Calculated properties

compound  space group  system  method  remark  result
glassy InGaZnO<sub>4</sub>  -  O atom (of those within 4 Å) whose 1s level changes most at an O vacancy (charge +2)  r2SCAN with half a core hole  such values missed their lab check; a learned potential made the glass; some sites include a lasting rearrangement of the glass  normalized first moment of the O K-edge XAS (528 to 548 eV, 1 eV broadening, aligned to the measured ZnO peak), averaged across the 4 sites with bonds to 2 In and 1 Ga 538.43 eV; center of gravity of the O K-edge absorption from 528 to 548 eV (mean of the 9 sites coordinated to 2 In, 1 Ga and 1 Zn, with 1 eV broadening, energy scale calibrated to the measured ZnO peak) 538.65 eV; normalized first moment of the O K-edge XAS (528 to 548 eV, 1 eV broadening, aligned to the measured ZnO peak), averaged across the 6 sites with bonds to 3 In and 1 Ga 538.41 eV; normalized first moment of the O K-edge XAS (528 to 548 eV, 1 eV broadening, aligned to the measured ZnO peak), averaged across the 4 sites with bonds to 3 In and 1 Zn 538.44 eV; normalized first moment of the O K-edge XAS (528 to 548 eV, 1 eV broadening, aligned to the measured ZnO peak), averaged across the 6 sites with bonds to 1 In and 2 Ga 538.97 eV; center of gravity of the O K-edge absorption from 528 to 548 eV (mean of the 6 sites coordinated to 1 In, 1 Ga and 1 Zn, with 1 eV broadening, energy scale calibrated to the measured ZnO peak) 538.76 eV
bare AlN(10-10)  -  band of the rock of CH3 bonded to Si (the highest in wavenumber of 3 such; one mode per cell) at the reacting site after the step SiMe3(NMe2) → SiMe3* + NMe2*, 0.9 nm² cell  rev-vdW-DF2  the product may have lower forms  harmonic vibrational wavenumber ν̃ 847 cm^-1
the first intermediate in the aqueous cleavage of the Si-Si bond of Si(SiH3)2(OH)-SiH3 (a cluster model of silicon) by H2F3⁻  -  3 further explicit waters, etchant at 1 mol/L, associative path; at this point: adduct  B3LYP-D4/C-PCM  -  distance between the central Si and the leaving Si 2.351 angstrom; length of the new Si-F bond 1.840 angstrom; angle between the newly bound group and the leaving group at the reaction center 86 °
amorphous In-Ga-Zn oxide (In:Ga:Zn = 1:3:2)  -  In atom (bonded to 6 O; 3.55 Å from the defect) at an O vacancy (charge +2; the missing O was bonded to 1 In and 2 Ga; nearest metals Ga at 2.2 Å, In at 2.6 Å, Ga at 3.0 Å, Zn at 3.4 Å and In at 3.5 Å)  DFT (r2SCAN)  such values missed their lab check, which had only other elements; a learned potential made the glass; includes a lasting rearrangement of the glass  QCC C_Q for In-115 125 MHz; asymmetry η<sub>Q</sub> of the quadrupole coupling tensor 0.44
wurtzite ZnO  P63mc  Al on Zn's site next to a vacancy of Zn, in its lowest form at each charge  hybrid DFT (HSE06)  its two charges lie on unlike sites or axes; not checked against measurements  defect level E(+1/0) − E<sub>v</sub>, hydrostatic strain with ΔV/V₀ = -1.5% 0.390 eV; defect level E(+1/0) − E<sub>v</sub>, hydrostatic strain with ΔV/V₀ = +1.5% 0.466 eV; thermodynamic transition level ε(+1/0) relative to the valence band maximum under -2% biaxial strain in the (001) plane 0.437 eV; thermodynamic transition level ε(+1/0) relative to the valence band maximum under +2% biaxial strain in the (001) plane 0.420 eV; Fermi level above E<sub>V</sub> at which the stable charge state changes between +1 and 0, for the lowest-energy defect orientation at -1% strain under uniaxial stress along [100] 0.403 eV; Fermi level above E<sub>V</sub> at which the stable charge state changes between +1 and 0, for the lowest-energy defect orientation at +1% strain under uniaxial stress along [100] 0.404 eV
Cl substituting for Ni at the metastable form of the coincidence interface of NiAl(110) with N-terminated wurtzite AlN(000-1)  -  substituting for Ni 1.1 Å from the interface plane, one solute atom per 0.93 nm², matched at 8:11 surface cells, rotated by 12.4°, AlN strained by 3.7% and -2.7%  DFT (r2SCAN)  not checked against measurements; an idealized interface, with no sites tried inside the AlN; the clean interface may be only metastable  segregation energy relative to a substitutional site in bulk NiAl (negative = favorable segregation) -3.02 eV
wurtzite AlN with Ca on 16.7% of the cation sites and Ti on 16.7% of the cation sites  -  (0001) film at -2% biaxial strain, one quasi-random Al32Ca8Ti8N48 cell  r2SCAN+rVV10  -  mean in-plane Born effective charge of N (plane normal to c) -2.71 e; mean transverse (Born) effective charge Z*<sub>T</sub> of N for displacement and polarization along c -2.81 e
a 3-atom Cu cluster on Si(100)-(2×1), with one Cl on each dimer atom  -  -  r2SCAN+rVV10  this method missed its lab check; reactions weren't searched for, so a lower one may exist  energy of a surface-bond-breaking form relative to the ground-state intact form -0.93 eV
neutral Rb atom interacting with a neutral Bi atom in vacuum  -  lowest electronic state found, relative to the separate atoms  scalar-relativistic ωB97M-V  not checked against measurements  energy relative to the separated atoms at R = 0.35 Å 10440.3 eV; energy relative to the separated atoms at R = 0.4 Å 7211.2 eV; energy relative to the separated atoms at R = 0.45 Å 5071.3 eV; energy relative to the separated atoms at R = 0.5 Å 3628.3 eV; energy relative to the separated atoms at R = 0.6 Å 1996.9 eV; energy relative to the separated atoms at R = 0.7 Å 1182.1 eV
rock-salt titanium(IV) carbide  -  (110) top surface, current along [1-10], single crystal with fully diffuse surfaces  r2SCAN + a Boltzmann size-effect model  not checked against measurements; its bulk resistivity comes from a calculation that missed its lab check  295 K resistivity of a square nanowire, 5 nm × 5 nm cross-section 59.1 μΩ-cm; 295 K resistivity of a square nanowire, 10 nm × 10 nm cross-section 35.6 μΩ-cm; 295 K resistivity of a square nanowire, 20 nm × 20 nm cross-section 23.4 μΩ-cm
AsBr + Cl⁻ channel of DEA to gaseous AsClBr  -  -  r2SCAN-D4//ωB97X-D3(BJ)  not checked against measurements  thermodynamic energy threshold E<sub>thr</sub> at 0 K -0.36 eV
gas-phase abstraction Ir(acac)(CO)2 + OH → Ir(CH3C(O)CHC(CH2)O)(CO)2 + H2O  -  acac: acetylacetonate  ωB97X-D3(BJ)  -  C–H bond distance (reacting bond, first reactant) 1.10 angstrom; Mayer's bond order for the reacting carbon-hydrogen bond in the first-listed reactant 0.95; Hirshfeld partial charge on the Ir atom of the first reactant 0.09 e; partial charge on the reacting carbon atom of the first reactant (Hirshfeld) -0.11 e
alpha-aluminum(III) oxide  No. 167  substitutional Fe impurity at the Al site, charge -2, spin 3/2, about C3 symmetry, nucleus: Al with 6 O at 1.89 to 1.93 Å, 2.77 Å from the atom with the most spin  hybrid DFT (HSE06)  the isotropic part lacks core polarization  aluminum-27 A-tensor principal value closest to zero 0.98 MHz; aluminum-27 A-tensor principal value ranked second by magnitude -1.75 MHz; largest-magnitude principal component of A(²⁷Al) -1.75 MHz
gaseous SbH  -  name: antimony monohydride  ωB97M-V//ωB97X-D3(BJ)  -  antimony 5p content of the orbital vacated by vertical electron removal 99 %; root-mean-square radius of the orbital emptied on vertical ionisation 1.6 angstrom
one Hf atom on free-standing graphene with a six-atom hole (one ring) whose 6 rim atoms are replaced by O  -  -  RPBE on r2SCAN+rVV10 geometries  the same calculation in r2SCAN+rVV10 missed its lab check; a lower state that displaces an atom of the sheet isn't counted  maximum binding energy over all sites, relative to the free atom (positive = bound) 4.51 eV; energy at the most stable site relative to an adatom on the pristine sheet -3.63 eV
polar orthorhombic (Pca21) ZrO<sub>2</sub> with Ti on 6.25% of the cation sites  -  (001) film at +1% biaxial strain, one quasi-random Zr30Ti2O64 cell, uniform polarization reversal with oxygen crossing the cation planes, through Pbcm  DFT (r2SCAN)  the same calculation in r2SCAN+rVV10 missed its lab check; real films switch at far lower fields  intrinsic coercive field from the maximum slope of the switching path, forward 14.0 MV/cm; E<sub>c</sub>,int from the path's maximum slope, backward direction 14.0 MV/cm